DFT results

r²SCAN run on Ba2AgCoN2 (Pmmm) finished: phonon mean-free-path at a normalised accumulated thermal conductivity of 0.5 at 300 K (Peierls–Boltzmann equation, r²SCAN) = 17.4 nm, Γ_4ph/Γ_total of heat-carrying phonons at 300 K (r2SCAN, BTE) = 25.1 %
Boltzmann equation in r²SCAN+rVV10 run on AlZn2AgSe4 (I-4, #82), temperature: 300 finished: Tr(κL)/3 at 300 K from DFT (r2SCAN) and the Boltzmann transport equation = 2.68 W/(m K), lattice thermal conductivity along the least conductive direction at 300 K (BTE, r2SCAN) = 2.45 W/(m K), κph anisotropy ratio (max/min, 300 K, r2SCAN-BTE) = 1.14, mean fractional phonon linewidth ⟨Γ/ω⟩ at T = 300 K from vdW-corrected r²SCAN = 1.9 %
r²SCAN run on Bi2Ca3O7 (Cmc21, #36) finished: reflectance difference between polarizations at 633 nm = 7 points, mean interband contribution to Im ε between 800 and 2500 nm = 3.4, volume-normalized absorption cross-section of a small spherical particle in water, averaged over λ = 700–1350 nm = 14.4 μm² per μm³, volume-normalized absorption cross-section of a small spherical particle in water, averaged over λ = 400–700 nm = 5.1 μm² per μm³
r²SCAN run on Ti3Re (Fm-3m) finished: B0 = 171 GPa
strained cells' stresses (r²SCAN+rVV10) run on CdBi4Se7 (P21/m, #11), temperature: 900, bands: hse06, carriers: electrons, doping: 19 finished: AMSET input longitudinal modulus = 65 GPa
r²SCAN+U run on CaCoSi2O6 (C2/c) finished: shear modulus = 64 GPa, Young's modulus E = 163 GPa
r²SCAN's bands fitted to HSE06's (with spin-orbit coupling) run on Cu2ZnSiTe2S2 (C2) finished: input bandgap (HSE06+SOC) = 1.66 eV
r²SCAN run on ZnTi2N (Cmcm, #63) finished: average volume per atom = 12.6 Å³ per atom